- tetragonal CePdAl3(100) surface, 10.6 Å slab: DFT-r2SCAN surface energy γ 1.5 J/m²
- K4AgCl5(100) surface (space group I4), 19.1 Å slab: PBEsol+D3 (remark: doubtful: it includes the strain energy of another functional's geometry) surface energy γ 0.4 J/m²
- Cs2BaSn2Te4 (space group C2/m), neutral Cs vacancy, 27-atom cell, from the pure elements: DFT-HSE06 (remark: doubtful: it includes the strain energy of another functional's geometry) defect formation energy 2.6 eV
- La4PdPSeS (space group P2/m): DFT-HSE06 theoretical electronic band gap 0.0 eV
- Nb2TiVS5O3 (space group Cm): MS0 (remark: doubtful: it includes the strain energy of another functional's geometry) formation energy per atom -1.7 eV per atom
- RuPtO4 (space group P21/c): TM (remark: doubtful: it includes the strain energy of another functional's geometry) formation energy per atom -0.8 eV per atom
- SrLa3MgIn3 (space group R3m): vdW-DF-C09 (remark: doubtful: it includes the strain energy of another functional's geometry) La4MgIn3–Sr4MgIn3 mixing energy (R-3m endmembers as reference) 8.764 meV atom⁻¹
- Pt2Al3 (space group P-3m1), Sn_Al defect (11-fold site), 1 of 27 replaced: rev-vdW-DF2 mean density of states in a window of roughly ±0.4 eV centred on EF 0.185 states/eV per atom
- MgPd3O6 (space group Cmmm), neutral V_Mg defect, periodic cell with 40 atoms: DFT (LDA) (remark: doubtful: the moment doesn't fit the electron count, so bands are partly filled on this k-mesh) net spin magnetization integrated over the cell 0.693 μ_B, largest single-site spin moment (m_max) 0.081 μ_B
- FePt6Cu (space group Fm-3m), neutral Fe_Cu defect, periodic cell with 32 atoms: DFT-r2SCAN (remark: not the ground state) mean outward relaxation of the nearest neighbours around the defect -0.007 angstrom, max. displacement of host atoms 0.007 angstrom
- AuAg4In7 (space group Amm2), neutral V_Ag defect, 24-atom supercell, referenced to the pure elements: DFT-PBEsol defect formation energy 0.5 eV
- MnIr4 (space group I4/m), (001) surface, 5.7 Å film: DFT-HSE06 (remark: not the ground state; doubtful: it includes the strain energy of another functional's geometry) surface energy γ 3.0 J/m²